DFT results

- Ru in P63/mmc, brittle cleavage on a (0001) plane containing an interstitial hydrogen layer, hydrogen sheet concentration 15.79/nm², equivalent to 1 in each primitive planar cell, neutral supercell, split at an interlayer distance of 2.13 Å: PBEsol on rescaled r²SCAN geometries (remark: not checked against measurements) W_sep(with H) − W_sep(pure) per H atom for rigid cleavage -0.84 eV, critical stress σc for rigid cleavage, estimated at the r²SCAN peak-stress opening 33.3 GPa, peak traction change Δσ_max/σ_max,0 relative to the pure crystal (estimated at the r²SCAN peak opening) -19.0 %
- dissociative electron ionisation of an isolated Hf(CF3)Cl3 molecule into HfCl3⁺, neutral CF3 and 2 outgoing electrons: ωB97M-V//ωB97X-D3(BJ) (remark: not checked against measurements) 0 K thermochemical threshold energy 11.01 eV
- interstitial H atom near the interface of an Al2O3 layer on Si(001), 6.4 Å into the amorphous Al2O3 from interface 2, the lower (001) face of Si against Al2O3, bonded to 1 O at charge +1, bonded to 2 Al at charge -1: DFT-r2SCAN (remark: one site in one model; the same calculation in HSE06 missed its lab check) ε(+1/-1) − E_VBM, Si 0.64 eV
- rhombohedral BaTiO3, As_i: DD-RSH-CAM (remark: a lower state may be missing; an unsure finite-size correction; this method missed its lab check) (+5/+3) transition level above the valence band 1.91 eV, (+5/+3) transition level below the conduction band 3.39 eV
- e + SiHF2I → H + SiF2I+ + 2e (dissociative ionization, gas phase): B2GP-PLYP-D3(BJ)//ωB97X-D3(BJ) (remark: not checked against measurements) 0 K thermochemical threshold energy 11.95 eV
- non-crystalline In-Zn oxide of metal composition In:Zn = 1:1, In atom (bonded to 6 O at 2.12 to 2.33 Å), pristine structure from quench run 1: HSE06 on r²SCAN geometries (remark: such values missed their lab check, which had only other elements; a learned potential made the glass) ¹¹⁵In quadrupolar coupling constant C_Q 216 MHz
- otherwise clean Ge(001)-2×1, reaction Cl* + H* → HCl(g) (recombinative desorption) at the two atoms of one dimer (Ge-Cl and Ge-H), 2.56 nm² cell: r²SCAN+rVV10 zero-point energy correction to the activation energy -0.06 eV, ZPE contribution to the reaction energy, taken to the separated products -0.06 eV
- Si(111), with one H on each top Si atom, etch step (*Si)SiI3 + HCl(g) → *SiH + SiI3Cl(g) (HCl breaking the last Si-Si back bond), 1.15 nm² cell: r²SCAN+rVV10 (remark: its k-points omit Γ, so the gap may be too wide) highest occupied orbital energy of the initial slab on the absolute vacuum scale -5.29 eV, vacuum-aligned LUMO level of the starting slab -3.86 eV, E_HOMO − E_vac of the slab (after the step, any gaseous product desorbed) -5.05 eV
- nickel silicide (NiSi) in Pmmn, with b the longer of the a and b axes: r²SCAN + SOC (remark: not checked against measurements) resistivity–mean free path product for transport along a, constant-λ approximation 14.5 ×10⁻¹⁶ Ω m², (ρ₀λ)_b, constant mean free path 16.1 ×10⁻¹⁶ Ω m², ρλ along the c axis at constant λ 11.1 ×10⁻¹⁶ Ω m², product of bulk resistivity and electron mean free path, averaged over current directions, with constant mean free path 13.5 ×10⁻¹⁶ Ω m²
- non-crystalline In-Ga oxide of metal composition In:Ga = 3:1, In atom (bonded to 5 O; to 6 O without the defect; 2.49 Å from the defect) at an O vacancy holding one H (charge -1; as H on metal; the missing O was bonded to 3 In and 1 Ga; nearest metals Ga at 1.6 Å, In at 2.3 Å, In at 2.6 Å, In at 3.0 Å and In at 3.6 Å): DFT-r2SCAN (remark: such values missed their lab check, which had only other elements; a learned potential made the glass; it may ionize in a larger cell; metals trap two of the electrons, and in HSE06 such forms are almost never as stable as charge +1) ¹¹⁵In quadrupolar coupling constant C_Q 277 MHz, asymmetry parameter η of the electric field gradient tensor 0.67
- zinc oxide (ZnO), (N_O–V_O) defect complex, charge +2, spin 1/2, about Cs symmetry, nucleus: O with 4 Zn at 1.89 to 2.00 Å, 3.2 Å from the atom with the most spin, mean of 2 alike: DFT-HSE06 ¹⁷O HFC principal value Aii (lowest in magnitude) 0.44 MHz, ¹⁷O principal hyperfine coupling constant (middle by magnitude) 0.49 MHz, principal component of A(¹⁷O) with the largest absolute value -4.39 MHz, core-polarisation term of the isotropic ¹⁷O HFCC 1.09 MHz
- dissociative electron ionisation of an isolated ScCl2(NCO) molecule into ScCl2⁺, neutral NCO and 2 outgoing electrons: ωB97M-V//ωB97X-D3(BJ) (remark: not checked against measurements) 0 K thermochemical threshold energy 12.30 eV
- initially bare monoclinic ZrO2(-111), after adsorbing 10.5 HBr per nm², removal of one surface atom as H2O(g), 1.33 nm² cell: HSE06//r²SCAN+rVV10 (remark: not checked against measurements; a rebuilt layer, which a real surface needn't reach; an upper bound) E_rem, lowest value among the sites found, any ligands sourced from the surface 0.71 eV
- the gas-phase dissociative ionization e⁻ + GeF4(thf) → GeF4⁺ + THF + 2 e⁻, thf: tetrahydrofuran: ωB97M-V//ωB97X-D3(BJ) (remark: not checked against measurements) 0 K thermochemical threshold energy 15.32 eV
- β-Ga2O3, Pb_Ga, at the 4i position with 6 O nearest neighbours at 2.00 Å on average: DD-RSH-CAM d_min(Pb–O), q = +1 2.08 angstrom, off-center distance of the Pb dopant, charge state +1 0.04 angstrom, d_min(Pb–O), q = -1 2.28 angstrom, off-center distance of the Pb dopant, charge state -1 0.24 angstrom
- non-crystalline Si2N2O, reaction Si-N + HF → Si-F + H-N of one molecule with one Si-N bond, lowest value found among bonds of this type: r²SCAN on r²SCAN+rVV10 geometries (remark: the same calculation in r2SCAN+rVV10 missed its lab check on reaction energies; a learned potential made the glass; the attacked bond doesn't fully break) ΔEr with respect to the isolated gas molecule and the empty glass host (exothermic if < 0) -1.34 eV
- intermetallic Sr3Au2 in R-3, r2SCAN-relaxed structure: PBEsol + Boltzmann transport with a constant relaxation time (remark: the same calculation in r2SCAN missed its lab check on Hall coefficients for a constant mean free path; the mean Hall coefficient's sign depends on the scattering that is assumed) ordinary RH (B ∥ a, B → 0, 295 K) -0.362 ×10⁻¹⁰ m³/C, initial slope dρ_H/dB of the ordinary Hall resistivity at 295 K for B ∥ c (negative if electron-like) 4.76 ×10⁻¹⁰ m³/C, direction-averaged ordinary low-field Hall coefficient RH at 295 K (negative for electrons) 1.35 ×10⁻¹⁰ m³/C
- aluminum nitride (AlN), C_i, charge +3, spin 1/2, about C3v symmetry, nucleus: Al with 4 N at 1.87 to 1.92 Å, 3.94 Å from the atom with the most spin, mean of 3 alike: DD-PBE0 on HSE06 geometries (remark: this charge is never the stable one; a lower, rearranged state exists; the isotropic part lacks core polarization) ²⁷Al isotropic hyperfine coupling constant 3.58 MHz, ²⁷Al anisotropic hyperfine constant b (A∥ = a + 2b) 0.28 MHz
- gaseous Mg(O2CH)2, name: bis(formato)magnesium: CCSD(T)//ωB97X-D3(BJ) (remark: not checked against measurements) ionisation energy (vertical) 11.83 eV, adiabatic ionization potential with rearrangement of the cation 10.59 eV
- phosphosilicate glass (P/Si molar ratio 0.125, simulated as Si32P4O74), reaction P-O + H2O → P-OH + H-O of one molecule with one P-O bond, one typical scissile bond of 1.54 Å, first coordination shell of the attacked P: 4 O, of the leaving O: 1 P and 1 Si subtending 157°: r²SCAN on r²SCAN+rVV10 geometries (remark: the same calculation in r2SCAN+rVV10 missed its lab check on reaction energies; the glass is a bond-switching model) ΔEr with respect to the isolated gas molecule and the empty glass host (exothermic if < 0) 0.70 eV
- 4H-SiC(0001), with one OH on each top Si atom, etch step (*C)3Si(OH) + HF(g) + HF(g) → (*C)2SiF(OH) + *CH + HF(g) (HF breaking the Si-C back bond, with a second HF as the proton's relay), 0.98 nm² cell: HSE06-D3(BJ)//r²SCAN+rVV10 (remark: r2SCAN+rVV10 missed its lab check on barriers; on the hexagonally stacked one of this polytype's two terraces) forward barrier from the adsorbed state 3.52 eV, transition-state energy relative to the separated reactants 2.56 eV, Ea,rev (from adsorbed products) 1.31 eV
- gaseous NbCl2⁻, triplet, anion of: niobium dichloride: ωB97M-V//ωB97X-D3(BJ) (remark: a ground state's spin is unsure) electronic energy difference E(quintet) − E(triplet) 0.08 eV
- amorphous In-Ga-Zn oxide (In:Ga:Zn = 1:1:4), Ga atom (bonded to 4 O; 3.41 Å from the defect) at an O vacancy (charge 0; the missing O was bonded to 1 In and 3 Zn; nearest metals Zn at 1.5 Å, Zn at 1.7 Å, Zn at 1.8 Å, In at 2.3 Å and Zn at 3.3 Å): DFT-r2SCAN (remark: such values missed their lab check; a learned potential made the glass) ⁷¹Ga quadrupole coupling constant (C_Q) -13.8 MHz, asymmetry parameter η of the electric field gradient tensor 0.73
- monoclinic (P21/c) HfO2 with uncompensated vacancies on 3.12% of the O sites, clamped to the polar phase's (001) plane at -2% biaxial strain, in its own lowest orientation, Hf32O62 cell: r²SCAN+rVV10 Z*(Hf), mean 5.06 e, Z*(O), mean -2.61 e